First-principles data

formula & space group & system & theory & computed band gap [eV] \\
\hline
Pb₂HfSnO₆ & Pmm2 & biaxial ε∥ = -2%, (010) plane & HSE06@PBE & 3.96 \\